DFT results

According to LC-ωPBE-D3(BJ)/SMD//B3LYP-D4, Si–C bond cleavage in the SiC or SiCO cluster model Si(OH)3-C(SiH3)3 by HF in aqueous solution (1 M etchant, 3 more waters treated explicitly, associative channel) (remark: this method missed its lab check; no saddle was found, so a constrained structure stands in for it) has a Gibbs energy of the second transition state relative to the separated reactants (Si-C breaks, 25 °C) of 122.1 kJ/mol.
At the r2SCAN level, an O atom (bonded to 2 In and 1 Zn; to 3 In and 1 Zn without the defect; 2.92 Å from the defect) at an O vacancy holding one H (charge -1; as H on metal; the missing O was bonded to 2 In and 2 Zn; nearest metals Zn at 1.9 Å, In at 1.9 Å, Zn at 2.3 Å, In at 2.6 Å and Zn at 3.7 Å) in amorphous In-Ga-Zn oxide (In:Ga:Zn = 2:1:3) (remark: such values missed their lab check; a learned potential made the glass; it may ionize in a larger cell; metals trap two of the electrons, and in HSE06 such forms are almost never as stable as charge +1) shows a ¹⁷O quadrupole coupling C_Q (eQV_zz/h) of -4.25 MHz and an EFG tensor asymmetry of 0.80.
At the PBE0-D3(BJ) level, the gas-phase reaction Ni(EtCp)2 + NH3 → Ni(EtCp)(NH2) + EtCpH shows an imaginary frequency of the transition state (absolute value) of 524 cm⁻¹, a d(N-H) of the breaking bond in the transition state of 1.600 Å, a d(Ni-C) of the breaking bond in the transition state of 3.300 Å, a forming C-H bond length in the transition state of 1.221 Å and a forming Ni-N bond length in the transition state of 1.908 Å.
At the LAK on r2SCAN geometries level, an O atom (neighbours Zn at 1.82 Å (which has 3 O), Zn at 1.91 Å (4 O), In at 2.06 Å (5 O); 3.4 Å from the defect) at an O vacancy (charge +1; the missing O was bonded to 1 In and 3 Zn; nearest metals Zn at 1.9 Å, In at 1.9 Å, Zn at 2.3 Å, Zn at 2.5 Å and Zn at 3.5 Å) in amorphous In-Ga-Zn oxide (In:Ga:Zn = 1:1:2) (remark: a learned potential made the glass; this form is never the stable one in HSE06) shows an integrated s spin density within the atom's PAW sphere of 0.005 electrons and an atomic p spin population (PAW sphere) of 0.081 electrons.
At the r2SCAN+rVV10 level, the reaction MoO2Cl2 → MoO2Cl* + Cl* (dissociative adsorption) on bare Ti(0001) (1.19 nm² cell) (remark: this method missed its lab check on barriers; a higher saddle may lie on the way; a lower path may exist; other bonds change too; r2SCAN+rVV10's magnetism here may be an artefact; the saddle covers only a later part of the step) shows an activation energy from the start of the reaction path of 0.23 eV, an apparent barrier referenced to separated reactants of -9.21 eV and a reverse activation energy of 0.32 eV.
At the r2SCAN+rVV10//rev-vdW-DF2 level, bond cleavage in adsorbed SiH2N(C(CH3)(NCH(CH3)2))(CH(CH3)2) yielding the adsorbates SiHN(C(CH3)(NCH(CH3)2))(CH(CH3)2) and H on CoSi(100) with mixed Co/Si termination (remark: the same calculation in rev-vdW-DF2 missed its lab check; the slab's lower magnetic state isn't used) shows a forward barrier E_a,fwd, referenced to the adsorbed reactant of 0.14 eV.
At the r2SCAN+rVV10 level, α-Al2O3(0001) following HF adsorption on the bare surface to θ = 2.9 nm⁻² (periodic surface cell, 1.37 nm² in area) shows a mean QTAIM (Bader) atomic charge in the starting surface, surface Al subsequently bonded to 1 added F of 2.55 e, an avg. Bader partial charge, surface Al carrying 1 added F, after modification of 2.59 e, an initial mean bond distance to back-bonded O neighbours, intact bonds, for surface Al that takes up 1 added F of 1.687 Å and an average length of the unbroken Al–O back bonds after surface modification, for surface Al atoms with 1 added F attached of 1.775 Å.
According to ωB97M-V//ωB97X-D3(BJ), gaseous Mo(CO)2(N2) (name: dicarbonyl(dinitrogen)molybdenum) has a Mo(5s) character of the attached electron's orbital at the anion's equilibrium geometry of 51 %, a C(2p) character of the attached electron's orbital at the anion's equilibrium geometry of 7 %, a Mo(4d) character of the attached electron's orbital at the anion's equilibrium geometry of 6 %, a C(2s) character of the attached electron's orbital at the anion's equilibrium geometry of 5 %, a contribution from outside the free atoms' occupied shells to the extra electron's orbital in the optimised anion of 25 % and an rms radius of the added electron's orbital at the anion equilibrium geometry of 2.4 Å.
At the HISS level, hafnium-site iridium (IrHf) in m-HfO2 (spin state with total moment 0 μB for defect charge -1 and 1 μB for defect charge -2) (remark: a lower electronic state was found; one charge is never the lowest (negative U); one vibration describes it poorly; from an extrapolated curve; such values missed their lab check) shows a S (q = -2, from the q = -1 geometry) of 97.
At the r2SCAN-D4/SMD//B3LYP-D4 level, Ge–Si hydrolysis (cluster: Ge(SiH3)2F-SiH3, model for: SiGe, reagent and solvent: water) (pure water, 3 explicit water molecules added, via the associative pathway) (remark: this method missed its lab check; ωB97M-V's barriers for Ge and SiGe are far above those from measured etch rates) shows a Gibbs free energy of activation ΔG‡ at 25 °C for the greatest climb from the reactants or any previously reached minimum of 154.5 kJ mol⁻¹ and a log10 of the pseudo-first-order Eyring rate constant per bond in s⁻¹ at 25 °C in pure water of -14.3.
At the LAK on r2SCAN geometries level, an O atom (bonded to 2 Ga and 1 Zn; 3.46 Å from the defect) at interstitial H (charge +1; as a hydroxyl; nearest metals Ga at 2.4 Å, Ga at 2.5 Å, Ga at 2.5 Å, Ga at 2.6 Å and Zn at 2.8 Å) in low-density a-InGaZnO4 (ρ = 5.24 g/cm³) (remark: such values missed their lab check; a learned potential made the glass) shows a ¹⁷O quadrupole coupling C_Q (eQV_zz/h) of 5.22 MHz.
According to LDA, Gd-doped wurtzite AlN with Gd on 33.3% of cation sites ((0001)-oriented film at -3% biaxial strain, single Al32Gd16N48 special quasirandom structure) (remark: the same calculation in r2SCAN+rVV10 missed its lab check) has a k_t^2 of 3.8 %.
According to r2SCAN, Be on Cu's site at the intrinsic stacking fault on (111) in Cu (space group Fm-3m) (remark: this method missed its lab check) has a Δγ per 1% of sites (dilute random solution estimate) of -2.3 mJ/m².
At the binary-encounter-Bethe (BEB) theory on Hartree-Fock orbitals with an ωB97M-V threshold level, gaseous Al(SH) (name: (sulfanyl)aluminium) (remark: not checked against measurements) shows a total electron ionization cross section at 70 eV of 7.81 Å², a total electron ionization cross section at 100 eV of 7.05 Å², a total electron ionization cross section at 200 eV of 5.03 Å², a total electron ionization cross section at 500 eV of 2.72 Å² and a total electron ionization cross section at 1000 eV of 1.59 Å².
At the ωB97M-V/SMD//B3LYP-D4 level, the aqueous oxidation of the Si-H bond of Si(OSiH3)(SiH3)(OH)-H (a cluster model of silicon with oxygen) by HO2⁻ (1 M etchant, +3 explicit H2O, multi-step oxidation) (remark: this method missed its lab check; probably too high, as this functional overestimates saddles with a long O-O bond) shows a Gibbs free energy of activation ΔG‡ at 25 °C for the greatest climb from the reactants or any previously reached minimum of 59.2 kJ mol⁻¹, a log10 of the per-bond transition state theory rate in s⁻¹ at 25 °C in 1 M etchant of 2.4 and a log10 k_Eyring (second order, per bond, k in L mol⁻¹ s⁻¹, dilute limit, 25 °C) of 5.3.
At the ωB97M-V without VV10//ωB97X-D3(BJ) level, gaseous TaH2F3 (name: trifluorodihydridotantalum) shows an electric dipole moment of 0.04 D.